We ran PET-OMat-S (machine-learned potential) on GaB3SbAs3 in R3m, No. 160 and found that its Hill-averaged shear modulus G_H is 67.83 GPa, its modulus of elasticity (Hill average) is 164.3 GPa, its C11 is 199.7 GPa, its C12 is 54.12 GPa, its C13 is 38.65 GPa and its C33 is 192.8 GPa.

When Cd4SSeTe2 in Pm, No. 6 is calculated with PBEsol, the Hill-averaged shear modulus G_H is 14.25 GPa, the modulus of elasticity (Hill average) is 38.84 GPa, the Poisson's ratio (Hill) is 0.363, the aggregate compressional wave velocity V_P is 3.436 km s⁻¹, the aggregate shear-wave velocity V_S is 1.595 km s⁻¹ and the Θ_D (elastic) is 171.7 K.

When lithium indate (LiInO2) in R-3m, No. 166 is calculated with PBEsol, the Hill-averaged shear modulus G_H is 48.19 GPa, the modulus of elasticity (Hill average) is 124.9 GPa, the highest Gamma-point phonon wavenumber of the calculated cell is 502.2 cm⁻¹, the Poisson's ratio (Hill) is 0.296, the aggregate compressional wave velocity V_P is 5.326 km s⁻¹ and the aggregate shear-wave velocity V_S is 2.866 km s⁻¹.

When Cu3PAs in Pmm2, No. 25 is calculated with PET-MAD-S 1.6 (machine-learned potential), the Hill-averaged shear modulus G_H is 27.72 GPa and the modulus of elasticity (Hill average) is 75.98 GPa.

When Ga4Al2P3N3 in Pm, No. 6 is calculated with PBEsol (remark: doubtful), the Hill-averaged shear modulus G_H is 47.33 GPa, the modulus of elasticity (Hill average) is 124.8 GPa, the Poisson's ratio (Hill) is 0.318, the theoretical Vickers hardness (H_v, empirical model) is 7.148 GPa, the aggregate compressional wave velocity V_P is 6.455 km s⁻¹ and the aggregate shear-wave velocity V_S is 3.334 km s⁻¹.

We ran MACE-MPA-0 (machine-learned potential) on Fe2Pt3Pd3 in P4mm and found that its Hill-averaged shear modulus G_H is 89.49 GPa, its modulus of elasticity (Hill average) is 234.6 GPa, its C11 is 288.6 GPa, its C12 is 166.1 GPa, its C13 is 165.8 GPa and its C33 is 284.5 GPa.

When InGaN2 in P3m1, No. 156 is calculated with PBEsol, the Hill-averaged shear modulus G_H is 71.20 GPa, the modulus of elasticity (Hill average) is 185.1 GPa, the C11 is 249.3 GPa, the C12 is 106.6 GPa and the C13 is 93.17 GPa.

When B2NP in P-6m2, No. 187 is calculated with MACE-MPA-0+D3(BJ) (machine-learned potential), the Hill-averaged shear modulus G_H is 50.80 GPa, the modulus of elasticity (Hill average) is 133.7 GPa, the C11 is 495.4 GPa, the C12 is 309.0 GPa, the C13 is -33.28 GPa and the C33 is 97.07 GPa.

When Pd3CuSn4 in P-3m1, No. 164 is calculated with PET-OMat-S (machine-learned potential), the Hill-averaged shear modulus G_H is 19.80 GPa, the modulus of elasticity (Hill average) is 55.27 GPa, the C11 is 95.85 GPa, the C12 is 80.02 GPa, the C13 is 82.41 GPa and the C33 is 128.1 GPa.

We ran rigid-ion Morse (force field) on Ba2SrTi3O9 in P-3m1, No. 164 and found that its Hill-averaged shear modulus G_H is 89.52 GPa, its modulus of elasticity (Hill average) is 227.3 GPa, its C11 is 311.1 GPa, its C12 is 104.0 GPa, its C13 is 78.62 GPa and its C33 is 334.9 GPa.

When Hg6S5Se in P3m1, No. 156 is calculated with PET-MAD-S 1.6 (machine-learned potential), the Hill-averaged shear modulus G_H is 13.11 GPa, the modulus of elasticity (Hill average) is 36.30 GPa, the C11 is 70.48 GPa, the C12 is 46.38 GPa, the C13 is 38.61 GPa and the C33 is 84.12 GPa.

When BaNbMnBi2 in I-4m2 is calculated with SevenNet-0 (machine-learned potential), the Hill-averaged shear modulus G_H is 11.04 GPa, the modulus of elasticity (Hill average) is 30.76 GPa, the C11 is 53.52 GPa, the C12 is 39.35 GPa, the C13 is 45.40 GPa and the C33 is 73.36 GPa.

We ran PET-OMAD-S (machine-learned potential) on SiGe in P-6m2 and found that its Hill-averaged shear modulus G_H is 46.26 GPa, its modulus of elasticity (Hill average) is 115.2 GPa, its C11 is 140.8 GPa, its C12 is 49.16 GPa, its C13 is 34.12 GPa and its C33 is 161.5 GPa.

We ran PET-OMat-S (machine-learned potential) on Nb3W3Co6Pt in Cm, No. 8 and found that its Hill-averaged shear modulus G_H is 102.4 GPa, its modulus of elasticity (Hill average) is 266.7 GPa, its Poisson's ratio (Hill) is 0.302, its aggregate compressional wave velocity V_P is 5.311 km s⁻¹, its aggregate shear-wave velocity V_S is 2.826 km s⁻¹ and its Θ_D (elastic) is 392.5 K.

Experimentally, unstrained CsCdBr3 (hexagonal, P63/mmc) has a shear modulus of 4.5 GPa (G44 = G55 component). We ran r2SCAN on caesium cadmium bromide (CsCdBr3) in Pm-3m, No. 221 (constrained to the CsPbBr3 lattice) and found that its Hill-averaged shear modulus G_H is 6.76 GPa, its modulus of elasticity (Hill average) is 16.13 GPa, its C11 is 15.13 GPa, its C12 is 5.57 GPa and its C44 is 8.53 GPa.

We ran PET-MAD-S 1.6 (machine-learned potential) on Hf3Ti3CN5 in P2/m, No. 10 and found that its Hill-averaged shear modulus G_H is 150.5 GPa, its modulus of elasticity (Hill average) is 372.6 GPa, its Poisson's ratio (Hill) is 0.238, its aggregate compressional wave velocity V_P is 6.696 km s⁻¹, its aggregate shear-wave velocity V_S is 3.926 km s⁻¹ and its Θ_D (elastic) is 586.5 K.

When Nb2AsP in Imm2 is calculated with PET-OMat-S (machine-learned potential), the Hill-averaged shear modulus G_H is 95.28 GPa and the modulus of elasticity (Hill average) is 241.2 GPa.

We ran PET-OMat-S (machine-learned potential) on Zr2RhGa in Pmmm, No. 47 (remark: doubtful: it relaxed to a cell whose proportions differ from the given one's by over 8%) and found that its Hill-averaged shear modulus G_H is 20.23 GPa, its modulus of elasticity (Hill average) is 57.57 GPa, its Poisson's ratio (Hill) is 0.423, its aggregate compressional wave velocity V_P is 4.348 km s⁻¹, its aggregate shear-wave velocity V_S is 1.588 km s⁻¹ and its Θ_D (elastic) is 203.5 K.

When TiAlC2 in P4/mmm, No. 123 is calculated with PET-OMAD-S (machine-learned potential), the Hill-averaged shear modulus G_H is 83.13 GPa, the modulus of elasticity (Hill average) is 225.0 GPa, the C11 is 403.1 GPa, the C12 is 208.3 GPa, the C13 is 166.4 GPa and the C33 is 410.4 GPa.

We ran SevenNet-l3i5 (machine-learned potential) on PtNi3Ge2Si2 in Pm, No. 6 and found that its Hill-averaged shear modulus G_H is 43.16 GPa and its modulus of elasticity (Hill average) is 118.0 GPa.

When PtPdBr8 in Imm2, No. 44 is calculated with PET-MAD-S 1.6 (machine-learned potential), the Hill-averaged shear modulus G_H is 7.25 GPa, the modulus of elasticity (Hill average) is 19.95 GPa, the Poisson's ratio (Hill) is 0.377, the aggregate compressional wave velocity V_P is 2.540 km s⁻¹, the aggregate shear-wave velocity V_S is 1.129 km s⁻¹ and the Θ_D (elastic) is 125.7 K.

We ran SevenNet-l3i5+D3(BJ) (machine-learned potential) on MgCd4O5 in R3m, No. 160 and found that its Hill-averaged shear modulus G_H is 18.94 GPa, its modulus of elasticity (Hill average) is 53.59 GPa, its C11 is 132.6 GPa, its C12 is 83.19 GPa, its C13 is 86.23 GPa and its C33 is 177.2 GPa.

We ran PET-OMat-S (machine-learned potential) on CoNiGeSi in Pm and found that its Hill-averaged shear modulus G_H is 61.43 GPa and its modulus of elasticity (Hill average) is 163.3 GPa.

When MgCd2ZnO4 in P3m1, No. 156 is calculated with MACE-MPA-0+D3(BJ) (machine-learned potential), the Hill-averaged shear modulus G_H is 23.05 GPa, the modulus of elasticity (Hill average) is 64.31 GPa, the C11 is 131.1 GPa, the C12 is 78.36 GPa, the C13 is 83.28 GPa and the C33 is 180.7 GPa.